Calculated properties

PBE gives Hf3Mo2WN6 (space group P-62m) (remark: doubtful: it includes the strain energy of another functional's geometry) a ΔE_f of -0.8 eV/atom.
PBE gives ScAlIn2O6 (space group R3) (remark: doubtful: it includes the strain energy of another functional's geometry) an enthalpy of mixing ΔH_mix from the R3 end members ScIn3O6 and ScAl3O6 of 30.98 meV atom⁻¹.
rev-vdW-DF2 predicts that Sn2SSe3 (space group Pm) has a calculated energy gap of 0.4 eV.
PBE gives the (11-20) surface of Sc2CSe (space group R3m) (7.6 Å film) a VBM depth below vacuum of 3.9 eV.
LDA gives Janus PtSSe (space group P3m1) (remark: doubtful: it includes the strain energy of another functional's geometry) a ΔE_f of -0.5 eV/atom.
When Au (fcc, Fm-3m) is measured, the mean surface energy is 1.4 J/m². EAM (force field) gives gold (111) (t_film = 16.5 Å) a surface energy per unit area of 1.2 J/m2.
PBEsol predicts that cubic perovskite SrTaO3 (space group Pm-3m) has a density of states within about 0.4 eV of the Fermi energy of 0.220 states/eV per atom.
GLLB-SC predicts that the (100) surface of InBAsP (space group Pmn21) (5.5 Å film) has a calculated lowest direct bandgap of 1.251 eV.
LDA predicts that Fe3WCo2Ni2 (space group Cmm2) (remark: doubtful: it includes the strain energy of another functional's geometry) has an enthalpy of mixing ΔH_mix from the Pmmm end members W2CoNi and Fe2CoNi of -44.93 meV atom⁻¹.
PBE predicts that the Fe_Li× defect in LiFeP (space group P4/nmm) (24-atom host supercell, chemical potentials taken from the elemental phases) has a defect formation energy of 1.4 eV.
PBE gives Mg3AlBS6 (space group Pmn21) a ΔE_f of -1.1 eV/atom.
PBE gives a thin film exposing the (010) face of iron diantimonide (around 13 Å in thickness) a net magnetic moment μ of 0.4 Bohr magnetons per atom.